Simulation summary

When AlAu6Y [C2/m] is calculated with hybrid DFT (HSE06), the theoretical electronic band gap is 0.00 eV. We ran hybrid DFT (HSE06) on C18H17ClN2O2 [P-1] and found that its theoretical electronic band gap is 2.57 eV. We ran hybrid DFT (HSE06) on PuSrTl2Cl8 [P2/m] and found that its theoretical electronic band gap is 0.92 eV. When ZnBeSi2As4 [I-4] is calculated with GW (G₀W₀@r2SCAN), the theoretical electronic band gap is 1.98 eV.